DFT results

| crystal | space group | system | functional | remark | result | lab value |
|---|---|---|---|---|---|---|
| tetragonal MnCr<sub>2</sub>CGe | I4/mcm | - | PBE | - | calculated band gap on the k-point mesh, which may exceed the true gap (0 if below 0.1 eV) 0.00 eV | - |
| wurtzite BP | P63mc | at 5 GPa | HSE06@PBE | - | calculated band gap 1.45 eV | BP (adamantine, F-43m) at ambient pressure: band gap 2.0 eV (300 K) |
| rhombohedral BiFeO3 | R3c | -1% uniaxial strain along [11-20] | PBE | not the ground state | calculated band gap 0.00 eV | - |
| VCrMo2N4 | P-3m1 | -2.4% biaxial strain in the (0001) plane | SevenNet-0 (machine-learned potential) | - | elastic strain energy 27.36 meV/atom; avg. in-plane stress (+ = tension) -20.61 GPa | - |